DFT results

La2Cd2Sb2N [I4/mmm], in the unit cell of Mg2La2Sb2N by LDA -> density of states within about 0.2 eV of the Fermi level 0.356 states/eV per atom
Mg2Zn2S3Te [Cmmm] by AM05 -> density of states within about 0.2 eV of the Fermi level 0.114 states/eV per atom
Co4RhTa [F-43m] by PBEsol -> density of states within about 0.2 eV of the Fermi level 1.607 states/eV per atom, spin polarisation near the Fermi level -62.45 %, shear modulus (Hill average) 101.8 GPa, Young's modulus (Hill average) 268.5 GPa, elastic constant C11 379.2 GPa, elastic constant C12 181.8 GPa
Ga5FeHf [P4/mmm], ε_[100] = -1.2%, uniaxial by HSE06 -> density of states within about 0.2 eV of the Fermi level 0.257 states/eV per atom, energy relative to the unstrained cell 1.414 meV/atom, uniaxial stress, positive in tension -2.448 GPa